{"compound": "polar orthorhombic (Pca21) Hf0.75Zr0.25O2 with uncompensated vacancies on 4.69% of the O sites", "system": "stress-free, one quasi-random Hf24Zr8O61 cell, single domain, axis 1 the long one and 3 along the polarization as counted from fluorite", "method": "r²SCAN+rVV10", "remark": "not checked against measurements", "C11 [GPa]": 385, "C22 [GPa]": 390, "C33 [GPa]": 364, "C23 [GPa]": 127, "C13 [GPa]": 116, "C12 [GPa]": 154}
{"compound": "Si(110) surface with its remaining dangling bonds terminated by H", "system": "reaction SiH2Cl2(g) → SiH2Cl* + Cl* (dissociative adsorption; SiH2Cl goes to the Ge atom and Cl to the Si atom) at two bonded surface atoms (bare Si and bare Ge), 1.25 nm² cell", "method": "r²SCAN+rVV10", "bond distance of the new Si-Ge bond in the product state [Å]": 2.40, "bond distance of the new Cl-Si bond in the product state [Å]": 2.09}
{"compound": "gaseous TiS", "system": "name: titanium monosulfide", "method": "ωB97M-V//ωB97X-D3(BJ)", "Ti 4s contribution to the orbital from which the electron is removed in vertical ionisation [%]": 62, "Ti 3d contribution to the orbital from which the electron is removed in vertical ionisation [%]": 32, "root-mean-square radius of the orbital emptied on vertical ionisation [Å]": 1.7}
{"compound": "SiH₃⁻ formation from Ti(SiH₃)₄ by gas-phase DEA with loss of neutral Ti(SiH₃)₃", "method": "ωB97M-V//ωB97X-D3(BJ)", "remark": "not checked against measurements; unsure, as CCSD(T) disagrees", "0 K thermochemical threshold energy [eV]": 0.12}
{"compound": "amorphous Al₂O₃ with 7.2×10¹⁴ OH/cm²", "system": "reaction Mo(C6H6)2 → Mo(C6H6)* + C6H6 at a full inhibitor layer of acetic acid (bound by AcOH + OH* → C2H3O2* + H2O; 5.4 per nm²), less one molecule per cell,, 1.11 nm² cell, gas at 10 Pa", "method": "transition-state theory on optB88-vdW//r²SCAN+rVV10", "remark": "not checked against measurements; a lower path may exist; an unconfirmed saddle; one patch of a glass that a learned potential made; the reference layer relaxed to a lower form; the slab has a lower form; with estimated vibrations", "Arrhenius activation energy at 250 °C, relative to the adsorbed state [eV]": 1.63, "log10 of the rate constant from the adsorbed state in s⁻¹ at 250 °C": -4.0}
{"compound": "wurtzite gallium nitride", "system": "Sr-for-Ga substitution, charge -1, no free-carrier scattering, 1e20 defects/cm³", "method": "HSE06 (partly with r²SCAN force constants) + T-matrix and Boltzmann transport", "remark": "the same calculation in r2SCAN missed its lab check on dopants that give free carriers; the defect's scattering is probably a little low; from a small supercell, whose images affect the defect strongly", "mean phonon relaxation rate due to defect scattering at 1 THz [ns⁻¹]": 0.30, "mean phonon relaxation rate due to defect scattering at 1.5 THz [ns⁻¹]": 2.0, "mean phonon relaxation rate due to defect scattering at 2 THz [ns⁻¹]": 11, "mean phonon relaxation rate due to defect scattering at 3 THz [ns⁻¹]": 250, "mean phonon relaxation rate due to defect scattering at 4 THz [ns⁻¹]": 70, "mean phonon relaxation rate due to defect scattering at 6 THz [ns⁻¹]": 45}
{"compound": "isolated neutral Se–W atom pair", "system": "lowest electronic state found, head-on collision, by centre-of-mass energy", "method": "scalar-relativistic ωB97M-V", "remark": "not checked against measurements; lacks spin-orbit coupling, which matters here", "distance of closest approach at 1 eV [Å]": 1.771, "distance of closest approach at 3 eV [Å]": 1.715, "distance of closest approach at 10 eV [Å]": 1.591, "distance of closest approach at 30 eV [Å]": 1.407, "distance of closest approach at 100 eV [Å]": 1.150, "distance of closest approach at 300 eV [Å]": 0.908}
{"compound": "otherwise H-covered Si(001)-2×1", "system": "reaction Cl* + H* → HCl(g) (recombinative desorption; both atoms leave one Ge atom) with both atoms from the first of two neighbouring top atoms that aren't dimerised (GeH-Cl and GeH-H), 2.36 nm² cell", "method": "transition-state theory on HSE06-D3(BJ)//r²SCAN+rVV10", "remark": "r2SCAN+rVV10 missed its lab check on barriers", "base-10 logarithm of the barrier-crossing rate constant in s⁻¹ at 400 °C": -0.6, "base-10 logarithm of the barrier-crossing rate constant in s⁻¹ at 600 °C": 2.7, "base-10 logarithm of the barrier-crossing rate constant in s⁻¹ at 800 °C": 4.8, "base-10 logarithm of the barrier-crossing rate constant in s⁻¹ at 1000 °C": 6.3}
{"compound": "wurtzite-structure Al₀.₇₅Sc₀.₂₅N with 6.25% anion-site occupancy by oxygen and 2.08% charge-compensating metal-site vacancies", "system": "stress-free, one quasi-random Al35Sc12N45O3 cell, single domain", "method": "DFT-PBEsol", "remark": "not checked against measurements", "piezoelectric constant e33 [C/m2]": 2.15, "piezoelectric constant e31 [C/m2]": -0.68, "piezoelectric constant e15 [C/m2]": -0.27, "e31,eff of a substrate-clamped thin film [C/m2]": -1.81}
{"compound": "amorphous SiO₂ with 4.1×10¹⁴ OH/cm²", "system": "reaction C2H3O2* + H2 → AcOH + H* at a full inhibitor layer of acetic acid (bound by AcOH + OH* → C2H3O2* + H2O; 3.4 per nm²), 1.45 nm² cell", "method": "rev-vdW-DF2//r²SCAN+rVV10", "remark": "r2SCAN+rVV10 missed its lab check on layers' densities and losses; one patch of a glass that a learned potential made; the slab has a lower form", "activation barrier relative to the adsorbed state [eV]": 1.69, "ETS relative to the separated reactants [eV]": 1.58, "adsorbed-product state energy with respect to the isolated reactants [eV]": 0.60, "net reaction energy with reactants and products at infinite separation [eV]": 1.04, "by-product desorption energy [eV]": 0.44}
{"compound": "N_O defect in amorphous InGaZnO₄", "system": "at an O site originally bonded to Ga at 1.90 Å, Zn at 2.13 Å, In at 2.18 Å, In at 2.25 Å, Fermi level at the conduction band minimum, against ½N2 and ½O2", "method": "hybrid DFT (HSE06)", "remark": "a learned potential made the glass; not checked against measurements, and a related check on crystals missed; a single hole may be bound too weakly; one site in one model", "formation energy in charge state 0 [eV]": 4.82}
{"compound": "surface reaction CH₃C(CH₂)NC_ads → CH₃C(CH₂)N_ads + C_ads at the Ni/Si-terminated (111) surface of NiSi", "method": "optB88-vdW//rev-vdW-DF2", "remark": "not checked against measurements; the surface itself rearranges", "reaction energy relative to isolated adsorbed species, without coadsorbate interactions [eV]": -0.37}
{"compound": "phosphorus-doped 2H-WS₂ (P63/mmc) at a doping level of 3.7×10²⁰ atoms/cm³ (1% S-site substitution)", "system": "bulk layered crystal, periodic array of neutral dopants, at the undoped r2SCAN+rVV10 lattice", "method": "r²SCAN on r²SCAN+rVV10 geometries", "remark": "not checked against measurements", "Δ(EV − EF) due to SOC for the undoped host with rigid bands at the same hole concentration p [eV]": -0.001}
{"compound": "gas-phase silylation Ru(acac)2(CO)2 + SiH4 → Ru(SiH3)(acac)(CO)2 + Hacac", "system": "Hacac: acetylacetone (enol), acac: acetylacetonate", "method": "transition-state theory with Eckart tunneling on ωB97M-V//ωB97X-D3(BJ)", "remark": "not checked against measurements; part of the path wasn't followed, so the barrier may be higher", "common logarithm of the high-pressure limiting rate coefficient in cm³ molecule⁻¹ s⁻¹ at 100 °C": -27.3, "common logarithm of the high-pressure limiting rate coefficient in cm³ molecule⁻¹ s⁻¹ at 200 °C": -24.3, "common logarithm of the high-pressure limiting rate coefficient in cm³ molecule⁻¹ s⁻¹ at 300 °C": -22.4, "common logarithm of the high-pressure limiting rate coefficient in cm³ molecule⁻¹ s⁻¹ at 400 °C": -20.9}
{"compound": "a Si dangling bond (backed by three Si) near the interface of HfO2/SiO2 on Si(001)", "system": "0.6 Å into the Si from interface 4, the lower (001) face of Si against SiO2, total charge 0, reaction: Si• + HF → Si-F + H", "method": "r²SCAN+rVV10", "remark": "one path at one site in one model; the released atom ends up bonded, not free; the reactants have a lower arrangement; not checked against measurements", "forward reaction barrier [eV]": 1.33, "reaction energy, ΔE [eV]": -0.03}
{"compound": "process Ti(NH₂)Br₃(a) → Ti(HBr)(NH)Br₂(a) at the N/Ti-terminated TiN(100) surface", "method": "harmonic transition-state theory on optB88-vdW//rev-vdW-DF2", "remark": "the same calculation in rev-vdW-DF2 missed its lab check on barriers", "log₁₀ of the forward rate constant kf (s⁻¹) at 200 °C": -14.3, "log₁₀ of the forward rate constant kf (s⁻¹) at 300 °C": -9.2, "log₁₀ of the forward rate constant kf (s⁻¹) at 400 °C": -5.6, "decadic logarithm of the backward rate coefficient in s⁻¹ at 300 °C": 9.4}